First-principles data

V₂TiLi₂O₆ (C2/m) by r²SCAN+U → calculated density 3.93 g/cm3, E_compound − E_competing phases 48 meV/atom
zinc-blende beryllium polonide (F4̄3m) by r2SCAN meta-GGA → calculated density 7.16 g/cm3, E_compound − E_competing phases -115 meV/atom, cohesive energy E_c 3.11 eV per atom [experimental value: density = 7.3 g/cm³ (sphalerite)]
W₄Ta₅ (I4/mmm) by r2SCAN meta-GGA → calculated density 17.82 g/cm3, E_compound − E_competing phases 8 meV/atom, cohesive energy E_c 8.05 eV per atom, electronic density of states at the Fermi level N(E_F) 0.78 per eV per atom
InCu₂Th (Fm3̄m) by r2SCAN meta-GGA → calculated density 10.02 g/cm3, E_compound − E_competing phases 51 meV/atom, cohesive energy E_c 4.29 eV per atom, electronic density of states at the Fermi level N(E_F) 0.43 per eV per atom